DFT results

Crystal, Space group, Case, Method, Formation energy per atom [eV per atom], measured
alpha-uranium trioxide, "P-3m1, trigonal", non-spin-polarized, HSE, -3.09, UO3 (γ): formation enthalpy = -1223.8 kJ/mol (298.15 K)
Nd6TmS8, Fm-3m, -, r²SCAN, -2.35, -
strontium orthostannate (Sr2SnO4), "Imma, orthorhombic", -, r²SCAN, -2.48, -
Tb3Sb5O12, I-43m, -, r²SCAN, -2.42, -